Calculated properties

When the V_O (q = 0) defect in perovskite TiGdO3 (Wyckoff 8d, x = 0.19, y = 0.56, z = 0.69, oxygen-rich growth) is calculated with r2SCAN+U, the defect formation energy is 6.70 eV.